First-principles data

compound  system  theory  remark  result
perovskite (CaTiO3)_8 containing 5 substitutional Hf at Ti positions  single SQS, zero stress, space group P1, pseudocubic axes with a ≤ b ≤ c  DFT (PBEsol)  not checked against measurements; the cell is polar, so this may be a frozen ferroelectric's response; includes local shifts around the defects  ionic polarization calculated from formal charges 6.2 μC cm⁻²
reduced-density amorphous InGaZnO4 (ρ = 5.53 g cm⁻³)  O atom (of a hydroxyl; neighbours Zn at 2.09 Å (which has 4 O), In at 2.11 Å (5 O), In at 2.27 Å (5 O); H at 0.970 Å; 0.97 Å from the defect) at an O vacancy holding two H (charge +2; as one H on metal and a hydroxyl; the missing O was bonded to 1 In, 1 Ga and 1 Zn; nearest metals Zn at 1.9 Å, In at 2.1 Å, Ga at 2.7 Å, Zn at 3.4 Å and Zn at 3.4 Å)  LAK on r²SCAN geometries  such values missed their lab check; a learned potential made the glass  ¹⁷O quadrupolar coupling constant C_Q -7.04 MHz; quadrupolar asymmetry 0.46
polar orthorhombic (Pca21) HfO2 with Ti on 6.25% of the cation sites  (111) film at -1% biaxial strain, one quasi-random Hf30Ti2O64 cell, single domain, axis 1 the long one and 3 along the polarization as counted from fluorite  r²SCAN+rVV10  not checked against measurements  piezoelectric stress constant e33 -1.59 C/m²; piezoelectric stress constant e31 -1.67 C/m²; piezoelectric stress constant e32 -1.64 C/m²; piezoelectric stress constant e15 -0.27 C/m²; piezoelectric stress constant e24 0.70 C/m²
zincite (ZnO)  Mo-on-Zn substitution, in the q = +4 charge state  DFT (r2SCAN)  such values missed their lab check  initial-state O 1s BE shift vs. pristine bulk (one atom at 1.8 Å from the defect center, lower-valued of 2 distinct environments there) 3.27 eV; oxygen 1s initial-state chemical shift in binding energy, referenced to the perfect lattice and averaged over the 3 atoms in the higher-valued of 2 distinct sets lying 1.8 Å from the centre of the defect 3.36 eV; ΔE_B(O 1s) w.r.t. perfect bulk (initial-state approx., 1 atom, 2.3 Å from defect center) 2.04 eV